Simulation summary

formula; space group; system; method; result
Ag2Ga2SeS3; C2; Cr on Ga's site; r2SCAN, against HSE06's band edges; "donor ionization energy 1.34 eV; defect acceptor level above the valence band edge 1.57 eV; ionisation energy of the defect's deepest level with respect to the closer band edge 0.69 eV"
Sr5Ti2N6; P-1; -; HSE; "theoretical minimum direct band gap 2.73 eV; theoretical band gap in the presence of spin-orbit coupling 2.41 eV"